beta-brass (ZnCu)
functional: SevenNet-0 (machine-learned potential)
remark: without LO-TO splitting
highest-frequency Γ mode without LO–TO splitting: 180 cm⁻¹

ZrHfCN in #123
functional: DFT-r2SCAN
remark: without LO-TO splitting
highest-frequency Γ mode without LO–TO splitting: 541 cm⁻¹